Task: estimate the HSE06 result for SnZnSe2 (space group P63mc).
Answer: calculated smallest direct gap 1.582 eV

Q: What does Hartree-Fock give for MgHfF6 (space group C2/m)?
A: The calculated smallest direct gap is 19.03 eV.